{"formula": "reactant complex of the gas-phase protolysis Rh(Me-amd)(CO)2 + HCOOH → Rh(HCOO)(CO)2 + HMe-amd", "case": "singlet; HMe-amd: N,N'-dimethylacetamidine, Me-amd: N,N'-dimethylacetamidinate", "xc": "PBE0-D3(BJ)//ωB97X-D3(BJ)", "remark": "not checked against measurements", "ΔH_298 with respect to the isolated reactants [kJ/mol]": -47.7}
{"formula": "complex formed between MoOF4 and HOSiH2OSiH2OH in the gas phase before they react to yield MoO(OSiH2OSiH2OH)F3 and HF", "case": "singlet; path: proton relay through the neighboring OH; second reactant: a molecular model of a pair of neighbouring silanols; surface modeled: silica", "xc": "PBE0-D3(BJ)//ωB97X-D3(BJ)", "remark": "not checked against measurements", "ΔH_298 with respect to the isolated reactants [kJ/mol]": -71.9}
{"formula": "reactant complex of the gas-phase reaction Hf(N(CH3)2)3Cp + HOSiH2OSiH2OH → Hf(OSiH2OSiH2OH)(N(CH3)2)2Cp + HN(CH3)2", "case": "singlet; second reactant: a molecular model of a pair of neighbouring silanols; surface modeled: silica", "xc": "ωB97M-V//ωB97X-D3(BJ)", "remark": "not checked against measurements", "ΔH_298 with respect to the isolated reactants [kJ/mol]": -59.4}
{"formula": "ligand-exchange intermediate for TiBr4(g) + BH3(g) → TiHBr3(g) + BH2Br(g)", "case": "singlet spin state, old bonds retained alongside the new", "xc": "r2SCAN-D4//ωB97X-D3(BJ)", "remark": "not checked against measurements", "ΔH_298 with respect to the isolated reactants [kJ/mol]": -66.5}
{"formula": "reactant complex of the gas-phase reaction HfCp2Cl2 + Si(OH)(CH3)(OSiH3)2 → Hf(OSi(CH3)(OSiH3)2)Cp2Cl + HCl", "case": "singlet; second reactant: a molecular model of a silanol beside a methyl; surface modeled: a low-k organosilicate", "xc": "r2SCAN-D4//ωB97X-D3(BJ)", "remark": "not checked against measurements", "ΔH_298 with respect to the isolated reactants [kJ/mol]": -39.0}
{"formula": "the reactant complex of the gas-phase oxidative addition Ir(acac) + NH3 → IrH(acac)(NH2)", "case": "singlet; acac: acetylacetonate", "xc": "PW6B95-D3(BJ)//ωB97X-D3(BJ)", "remark": "not checked against measurements", "ΔH_298 with respect to the isolated reactants [kJ/mol]": -165.7}
{"formula": "the reactant complex of the gas-phase silylation RuF5 + Si2H6 → Ru(SiH3)F4 + SiH3F", "case": "quartet", "xc": "ωB97M-V//ωB97X-D3(BJ)", "remark": "not checked against measurements", "ΔH_298 with respect to the isolated reactants [kJ/mol]": -82.1}
{"formula": "pre-reaction complex of the gas-phase insertion Al(CH3)2Cl + SiH2 → Al(SiH2Cl)(CH3)2", "case": "spin singlet", "xc": "PBE0-D3(BJ)//ωB97X-D3(BJ)", "remark": "not checked against measurements", "ΔH_298 with respect to the isolated reactants [kJ/mol]": -143.8}
{"formula": "reactant complex of the gas-phase ligand exchange Cu(iPr-amd) + SiH2Cl2 → CuCl + SiH2ClN(C(CH3)(NCH(CH3)2))(CH(CH3)2)", "case": "singlet; iPr-amd: N,N'-diisopropylacetamidinate", "xc": "PBE0-D3(BJ)//ωB97X-D3(BJ)", "remark": "not checked against measurements", "ΔH_298 with respect to the isolated reactants [kJ/mol]": -99.9}
{"formula": "reactant complex of the gas-phase reaction HfCpCl3 + Si(O)(OSiH3)2 → Hf(OSiCl(OSiH3)2)CpCl2", "case": "singlet; second reactant: a molecular model of a silanone, which is an Si=O; surface modeled: silica", "xc": "ωB97M-V//ωB97X-D3(BJ)", "remark": "not checked against measurements", "ΔH_298 with respect to the isolated reactants [kJ/mol]": -98.3}
{"formula": "the reactant complex of the gas-phase ligand exchange Zn(C2H5)2 + AlI3 → Zn(C2H5)I + Al(C2H5)I2", "case": "singlet", "xc": "r2SCAN-D4//ωB97X-D3(BJ)", "remark": "not checked against measurements", "ΔH_298 with respect to the isolated reactants [kJ/mol]": -32.8}
{"formula": "post-abstraction complex for SiH3N(CH3)2 + O → SiH2N(CH3)2 + OH (gas phase)", "case": "multiplicity = 3", "xc": "r2SCAN-D4//ωB97X-D3(BJ)", "remark": "not checked against measurements", "ΔH_298 with respect to the isolated reactants [kJ/mol]": -100.3}